Simulation summary

initially bare Ru(10-10), after adsorbing 26.2 F per nm², 0.92 nm² cell by r2SCAN+rVV10 (remark: a rebuilt layer, which a real surface needn't reach; from a provisional projection; its electronic state is in doubt; r2SCAN+rVV10's magnetism here may be an artefact) → mean F-Ru ICOHP for added F bonded to 3 Ru -1.56 eV, ICOBI-derived mean bond order of F–Ru bonds formed by added F having 3 Ru in the first coordination shell 0.17